hexagonal Hf4AuSiC2 [#187]
functional: r²SCAN
average volume of hafnium atoms by Bader partitioning: 12.9 Å^3
average volume of gold atoms by Bader partitioning: 25.6 Å^3
average volume of silicon atoms by Bader partitioning: 22.5 Å^3
average volume of carbon atoms by Bader partitioning: 13.9 Å^3

HfTa4Ir5 [P4/mmm]
functional: r²SCAN
average volume of hafnium atoms by Bader partitioning: 12.2 Å^3
average volume of tantalum atoms by Bader partitioning: 12.8 Å^3
average volume of iridium atoms by Bader partitioning: 19.4 Å^3